Computed values

| formula | space group | method | direction-averaged plasma frequency [eV] |
|---|---|---|---|
| γ-titanium aluminide | P4/mmm | r²SCAN, from the Fermi surface | 4.24 |
| Al2Cu3Sc | P-3m1 | r²SCAN, from the Fermi surface | 5.39 |
| GaMnNi3 | C2/c | r²SCAN, from the Fermi surface | 3.62 |
| CoGeSm | Pnma | r²SCAN, from the Fermi surface | 1.57 |
| Al5Ni | I4/mcm | r²SCAN, from the Fermi surface | 4.47 |
| Y5MgAl3 | P63/mcm | r²SCAN, from the Fermi surface | 2.17 |
| OsAl6 | Cmcm | r²SCAN, from the Fermi surface | 3.25 |
| YCu | Pm-3m | r²SCAN, from the Fermi surface | 5.36 |